Simulation summary

Formula & Space group & Method & Mean Bader basin volume V_Bader of Rb [Å³] & Mean Bader basin volume V_Bader of Na [Å³] & Mean Bader basin volume V_Bader of Pt [Å³] & Mean Bader basin volume V_Bader of F [Å³] \\
\hline
PtNaRbF6 & P312 & r2SCAN & 27.2 & 8.4 & 12.4 & 16.8 \\